Within rev-vdW-DF2 with HSE06 band edges, Bi on Zn's site in MgZnO2 (space group Pmc21) (an ordered alloy, with the pure elements as reservoirs) (remark: not checked against measurements) is found to have a formation energy for EF in the middle of the band gap of 1.60 eV and a favoured charge state with the Fermi energy at the middle of the band gap of 1 e.

Within r²SCAN+rVV10, a surface Cu atom (bonded to 7 Cu, and to Zn of the adsorbate; level with the adsorbate-free surface's top heavy atom; one of 4 alike) beside the adsorbed product of the step ZnEt2 → ZnEt* + Et* on bare Cu(110) (coverage 0.93 per nm²) (remark: the product may have lower forms) is found to have a shortest Cu–Cu bond length of 2.44 angstrom, a largest bond length d(Cu–Cu) of 2.56 angstrom and a substrate–adsorbate bond distance d(Cu–Zn) of 2.58 angstrom.

Within HSE06 on r²SCAN geometries, a hydroxyl's O at an O vacancy holding two H (charge +2) in amorphous In-Zn oxide (In:Zn = 2:1) (remark: such values missed their lab check; a learned potential made the glass; some sites include a lasting rearrangement of the glass) is found to have a mean magnitude of the ¹⁷O quadrupolar coupling constant C_Q over 8 sites of 5.48 MHz, a min abs(C_Q) of ¹⁷O over 8 sites of 3.31 MHz, a 8-site maximum of the magnitude of C_Q = eQV_zz/h for O-17 of 6.32 MHz and a variability (1 SD) in the magnitude of the ¹⁷O QCC (C_Q) across 8 sites of 1.12 MHz.

Within transition-state theory on r²SCAN+rVV10, the reaction F* + H* → HF(g) (recombinative desorption) at the two atoms of one dimer (Ge-F and Ge-H) on otherwise H-saturated Ge(001)(2×1) (A = 2.56 nm² per surface cell) (remark: this method missed its lab check on barriers) is found to have a log₁₀ of the first-order rate constant for barrier crossing at 300 °C, in s⁻¹ of -2.0, a log₁₀ of the first-order rate constant for barrier crossing at 400 °C, in s⁻¹ of 0.3 and a log₁₀ of the first-order rate constant for barrier crossing at 500 °C, in s⁻¹ of 2.0.

the reaction Hf(NH2)(Cp)* → Hf(Cp)* + NH2* on Hf/N-terminated HfN(100) was studied in rev-vdW-DF2 (remark: this method puts whole depositions too far uphill), where its surface reaction energy ΔE, each adsorbate in its own cell equals 1.24 eV.

An O atom (neighbours Ga at 1.89 Å (which has 4 O), Ga at 1.90 Å (4 O), Ga at 1.96 Å (3 O); 2.48 Å from the defect) at an O vacancy holding one H (charge 0; as H on metal; the missing O was bonded to 1 In, 1 Ga and 1 Zn; nearest metals Ga at 1.8 Å, Zn at 2.2 Å, In at 2.5 Å, Zn at 3.2 Å and Ga at 3.2 Å) in non-crystalline In–Ga–Zn oxide with [In]:[Ga]:[Zn] = 1:2:1 was studied in LAK on r²SCAN geometries (remark: a learned potential made the glass; this form is never the stable one in HSE06), where its s contribution to the local spin moment in the PAW sphere equals 0.012 electrons and its p-electron spin moment of the atom within its PAW sphere equals 0.063 electrons.

An interstitial carbon atom (C_i) in monoclinic ZrO2 (space group P21/c) was studied in DD-RSH-CAM, where its C–O nearest-neighbour bond length for charge -2 equals 1.36 angstrom.

V on Al's site in α-Al2O3 (space group R-3c) (neutral, 2 unpaired electrons, 1e20 defects/cm³) was studied in r²SCAN + T-matrix and Boltzmann transport (remark: this method missed its lab check; leaves out scattering by the defect's spin or reorientation), where its average phonon-defect scattering rate at 2 THz due to the mass difference only equals 0.060 ns⁻¹, its average phonon-defect scattering rate at 3 THz due to the mass difference only equals 0.37 ns⁻¹, its average phonon-defect scattering rate at 4 THz due to the mass difference only equals 1.5 ns⁻¹, its average phonon-defect scattering rate at 6 THz due to the mass difference only equals 22 ns⁻¹, its average phonon-defect scattering rate at 8 THz due to the mass difference only equals 60 ns⁻¹ and its average phonon-defect scattering rate at 12 THz due to the mass difference only equals 30 ns⁻¹.

A Ga atom (with a share of the trapped electrons; neighbours O at 1.88, 1.91 and 1.93 Å; nearest metal In at 2.63 Å; 2.63 Å from the defect) at interstitial H (charge -1; as a hydroxyl; nearest metals Ga at 2.5 Å, Ga at 2.5 Å, Ga at 2.6 Å, Ga at 2.6 Å and Ga at 2.9 Å) in amorphous oxide of In and Ga in the atomic ratio 1:5 was studied in LAK ΔSCF on r²SCAN geometries (remark: not checked against measurements; a learned potential made the glass; metals trap two of the electrons, and in HSE06 such forms are almost never as stable as charge +1; includes a lasting rearrangement of the glass; without the cell's charged background, about 0.2 eV higher per unit of positive charge), where its EB(Ga 2p) − ⟨EB(Ga 2p, defect-free film)⟩ equals -0.45 eV.

Within ωB97M-V/SMD//B3LYP-D4, H3PO4-mediated Si–N bond scission by water at the SiF2-NH unit of the SiF2NH(SiH2NH)2 ring (silicon nitride cluster model, aqueous phase) (1 M etchant, 3 more waters treated explicitly, associative channel) (remark: this method missed its lab check) is found to have a relative Gibbs energy of adduct IM7 at 25 °C (separated reactants = 0) of 21.0 kJ mol⁻¹, a ΔG(TS7) vs. separated reactants, Si–N bond breaking, T = 25 °C of 36.1 kJ mol⁻¹ and a Gibbs free energy of the product complex relative to the separated reactants at 25 °C of -30.2 kJ mol⁻¹.

Within r2SCAN, an O atom (bonded to 2 In, 1 Ga and 1 Zn; 3.38 Å from the defect) at an O vacancy with one H 2.1 Å away (charge -1; as H on metal; the missing O was bonded to 1 In and 3 Zn; the metals nearest to the vacant site are Zn at 1.6 Å, Zn at 1.9 Å, In at 2.0 Å, Zn at 2.7 Å and Zn at 3.3 Å) in non-crystalline In–Ga–Zn oxide with [In]:[Ga]:[Zn] = 3:1:1 (remark: such values missed their lab check; a learned potential made the glass; it may ionize in a larger cell; metals trap two of the electrons, and in HSE06 such forms are almost never as stable as charge +1) is found to have a ¹⁷O QCC (C_Q) of -2.28 MHz and an electric field gradient asymmetry parameter of 0.75.

Within optB88-vdW on rev-vdW-DF2 geometries, an ordered monolayer of the phosphonic acid C6H2F5O3P (R-PO(OH)2 → RPO3H* + ½ H2, R = pentafluorophenyl) on bare Rh(111) surface (remark: this kind of calculation missed its lab check) is found to have an optimal packing density among 2.68, 3.22 and 4.02 (lowest energy per molecule) of 4.02 molecules/nm².

Within r²SCAN with semicore states, an O atom (bonded to 3 In and 1 Zn at 2.05 to 2.29 Å) in amorphous In-Zn oxide (In:Zn = 1:5) (defect-free, quenched sample 5) (remark: such values missed their lab check; a learned potential made the glass) is found to have a ¹⁷O QCC (C_Q) of 2.28 MHz.

A lithium–yttrium defect pair (Li_Al–Y_Al) in 2H-AlN (charge -1, spin 1/2, about Cs symmetry, nucleus: N with 2 Al at 1.84 Å, 1 Y at 2.16 Å and 1 Li at 2.18 Å, with the most spin) was studied in DD-PBE0 on HSE06 geometries, where its ¹⁴N Fermi contact hyperfine constant equals 25.2 MHz, its nitrogen-14 anisotropic hyperfine parameter (A∥ − a)/2 equals 32.9 MHz, its ¹⁴N quadrupole coupling constant e²qQ/h equals 5.82 MHz and its integrated spin magnetization in the atom's Voronoi volume equals 0.715 electrons.

An O atom (bonded to 4 In; 3.49 Å from the defect) at interstitial H (charge +1; as a hydroxyl; nearest metals Zn at 2.5 Å, In at 2.8 Å, In at 2.9 Å, In at 3.0 Å and In at 3.0 Å) in amorphous In-Ga-Zn oxide (In:Ga:Zn = 10:1:1) was studied in r2SCAN (remark: such values missed their lab check; a learned potential made the glass; the structure isn't a minimum in HSE06; includes a lasting rearrangement of the glass), where its ¹⁷O QCC (C_Q) equals -3.07 MHz and its electric field gradient asymmetry parameter equals 0.15.

Within r2SCAN, W substituting for Ni at the coincidence interface of NiAl(110) with O-terminated α-quartz SiO2(0001) (one solute atom per 1.74 nm², matched at 15:8 surface cells, rotated by 30°, SiO2 strained by 2.9% and 0.8%) (remark: not checked against measurements; an idealized interface, with no sites tried inside the SiO2; the partner has distorted) is found to have a solute segregation energy to the energetically preferred site from a substitutional site in bulk NiAl (negative if bound) of -1.34 eV.

A surface Ru atom (bonded to O and 9 Ru, and to Ru of the adsorbate; 1.2 Å below the adsorbate-free surface's top heavy atom; one of 2 alike) beside reacted (benzene)(1,3-cyclohexadiene)ruthenium (split into C6H8Ru (on O and Ru) and C6H6 (with no bond to the surface)) on Ru(0001) with a quarter monolayer of atomic oxygen adsorbed at hcp hollows in a (2×2) arrangement (θ = 0.99 nm⁻²) was studied in r²SCAN ΔSCF on r²SCAN+rVV10 geometries (remark: its lab check passed, but had no case like this; other products may be lower), where its binding energy of the Ru 3d5/2 photoemission line (zero at the Fermi level, calibrated using one measured line) equals 280.12 eV, its Ru 3d5/2 CLS relative to the substrate component equals 0.12 eV, its Ru 3d5/2 core-level shift excluding final-state screening, relative to the same line of the substrate equals 0.12 eV and its screening component of the substrate-referenced ruthenium 3d5/2 binding-energy shift equals 0.00 eV.

the reaction Mo(CH2CHCHCH2)3* + O* → Mo(CH2CHCHCH2)2(CH2CHCCH2)* + OH* on Mo(110) was studied in RPBE//rev-vdW-DF2 (remark: the barrier may be far too high, as the path may not begin at the reactant's lowest pose), where its activation energy relative to the separately adsorbed reactants equals 2.52 eV.

Within r²SCAN+rVV10, the band of the torsion of OH bonded to Si (mixed with the bend of OH bonded to Hf; the higher in wavenumber of 2 such; one mode per cell) at the reacting site before the step O-Hf(C5H5)(OH)2* + H2O → O-Hf(OH)3* + CpH (earlier: HfCp(NMe2)3 binds at O-H and loses NMe2 as HNMe2, then H2O replaces the grafted group's NMe2 with OH, releasing HNMe2 (twice)) on SiO2(101) (α-cristobalite, 4.9 single silanols/nm²) (in-plane cell area of 1.6 nm²) (remark: such values missed their lab check in r2SCAN+rVV10) is found to have a harm. freq. of 870 1/cm.

Within r²SCAN on r²SCAN+rVV10 geometries, a free-standing (110) film of 6 cation layers cut from rutile (P42/mnm) TiO2 (2×1 cell, bare, doped with 1 Zn for Ti and 1 O vacancy per 38 Å² cell, dopants in the outermost cation layer) (remark: the same calculation in r2SCAN+rVV10 missed its lab check) is found to have a dopant segregation energy referenced to the mid-film site, negative when segregation is favored of -0.322 eV per Zn.

Ni(CH3NC(CH3)NCH2)(Me-amd) adsorbed on Ni(111) (Me-amd: N,N'-dimethylacetamidinate) was studied in r²SCAN+rVV10//rev-vdW-DF2 (remark: the same calculation in rev-vdW-DF2 missed its lab check), where its formation energy referenced to solid Ni and gas-phase CH4, NH3 and H2 equals 8.34 eV.

Within r²SCAN on HSE06 geometries, vanadium (V, which isn't a vacancy) on Si's site next to interstitial C in 4H-SiC (space group P63mc) (4H polytype, charge +2, spin 1/2, on the quasi-cubic site of Si, about Cs symmetry, nucleus: Si with 4 C at 1.87 to 1.90 Å, 4.09 Å from the atom with the most spin, mean of 2 alike) is found to have an integrated spin magnetization in the atom's Voronoi volume of 0.013 electrons.

An O atom (bonded to 3 Ga; 3.50 Å from the defect) at interstitial H (charge +1; as a hydroxyl; nearest metals Ga at 2.3 Å, Ga at 2.4 Å, Ga at 2.4 Å, Ga at 2.5 Å and Ga at 2.9 Å) in Ga2O3 in the amorphous state was studied in r2SCAN (remark: such values missed their lab check; a learned potential made the glass), where its ¹⁷O QCC (C_Q) equals 6.28 MHz and its electric field gradient asymmetry parameter equals 0.27.

A platinum-on-titanium substitution (Pt_Ti) in antiferrodistortive TiSrO3 (charge -1, spin 1/2, about C1 symmetry, nucleus: O with 1 Ti at 1.92 Å, 1 Pt at 2.00 Å and 4 Sr at 2.62 to 2.90 Å, 2.0 Å from the atom with the most spin) was studied in r²SCAN on HSE06 geometries (remark: some of the distortion may be the host's own), where its ¹⁷O quadrupolar coupling constant CQ equals -6.02 MHz and its integrated spin magnetization in the atom's Voronoi volume equals 0.009 electrons.

Within r²SCAN ΔSCF on r²SCAN+rVV10 geometries, a C atom (bonded to O and 2 C, and to Pt of the surface; C-O 1.36 Å, C-C 1.49 to 1.53 Å, C-surface Pt 2.11 Å) of intact adsorbed hexafluoroacetylacetone (enol) on clean Pt(111) surface (θ = 0.94 nm⁻²) (remark: not checked against measurements) is found to have a core-level C 1s binding-energy shift (relative to C bonded to O and 2 C in gaseous Hhfac, 1.23, 1.43 and 1.54 Å from its heavy neighbours, after adding the adsorbate-free surface's work function) of -3.15 eV, an initial-state part of the C 1s shift (relative to C bonded to O and 2 C in gaseous Hhfac, 1.23, 1.43 and 1.54 Å from its heavy neighbours, after adding the adsorbate-free surface's work function) of 0.00 eV and a final-state (screening) part of the C 1s shift (relative to C bonded to O and 2 C in gaseous Hhfac, 1.23, 1.43 and 1.54 Å from its heavy neighbours, after adding the adsorbate-free surface's work function) of -3.15 eV.

an O-for-N substitution at an N dangling-bond site back-bonded to two Si, near the Si2N2O/Si(001) interface (0.4 Å from interface 1 on the amorphous Si2N2O side) was studied in HSE06 (remark: one site in one model), where its net magnetic moment (spin only) in charge state +1 equals 1 μ_B, its minimum bond length at the O atom (O–Si bond), charge state +1 equals 1.645 angstrom, its IAO partial charge on O (charge state +1) equals -0.89 e and its largest atomic Hirshfeld spin population, on Si, charge state +1 equals 0.22 μ_B.

Within r2SCAN, Cu2Lu (space group Imma) (remark: not checked against measurements) is found to have a SF,open/SF,total of 86 %, a closed hole pocket share of the Fermi surface area of 12 % and a contribution of closed electron sheets to the total Fermi surface area of 3 %.

the gas-phase oxidative addition Pt(CH2CHCH2)2 + H2O → PtH(CH2CHCH2)2(OH) was studied in r²SCAN-D4//ωB97X-D3(BJ) (remark: the same calculation in ωB97M-V missed its lab check on activation energies; part of the path wasn't followed, so the barrier may be higher), where its ΔH‡(298 K) relative to separated reactants on the singlet surface equals 164.8 kJ mol⁻¹.

Within HSE06, an O atom (bonded to 2 Si at 1.61 Å with an angle of 140°; 3.8 Å from the defect's centre; 3.5 Å into the amorphous SiO2 from the interface) at a Si dangling bond (backed by three Si, a centre of the Pb family) with added F (charge 0; 0.3 Å into the Si0.75Ge0.25 from the interface) in a stack of SiO2/Si0.75Ge0.25(110) system with the in-plane lattice parameter fixed to that of Si (remark: one small model of the interface) is found to have a ground-state intrinsic atomic orbital charge q_IAO of O of -0.93 e.

B trapped at a vacancy of Zr in ZrSi2 (space group Cmcm) was studied in RPBE on rescaled r²SCAN geometries (remark: not checked against measurements), where its log₁₀(N_vac/N_host) for a trapped B fraction of 0.5 at T = 100 °C equals -21.0, its log₁₀(N_vac/N_host) for a trapped B fraction of 0.5 at T = 400 °C equals -12.1 and its log₁₀(N_vac/N_host) for a trapped B fraction of 0.5 at T = 800 °C equals -8.0.

Within RPBE on rescaled r²SCAN geometries, a free-standing wire, 0.47 nm across and running along [2-1-10], of Ta2N (space group P-3m1) (4 atoms per unit cell, composition Ta2N2) (remark: this method missed its lab check on elements' work functions; counted from a Fermi level inside its gap) is found to have a work function of 4.11 eV.

Within r2SCAN, a Zn atom (with a share of the trapped electrons; neighbours O at 1.93, 2.03 and 2.07 Å; nearest metal Ga at 2.48 Å; 1.55 Å from the defect) at an O vacancy holding one H (charge -1; as H on metal; the missing O was bonded to 2 Ga and 2 Zn; nearest metals Zn at 1.6 Å, Ga at 1.8 Å, Ga at 2.1 Å, Zn at 2.2 Å and Ga at 3.2 Å) in amorphous Ga-Zn oxide (Ga:Zn = 5:1) (remark: such values missed their lab check; a learned potential made the glass; metals trap two of the electrons) is found to have a QCC C_Q for Zn-67 of -20.5 MHz and an electric field gradient asymmetry parameter of 0.81.